{"compound": "PbCd2STe2", "space_group": "Imm2", "method": "PET-OMat-S (machine-learned potential)", "cell volume per atom [Å^3/atom]": 36}
{"compound": "CsNa4Cl5", "space_group": "Immm", "method": "r²SCAN", "cell volume per atom [Å^3/atom]": 27}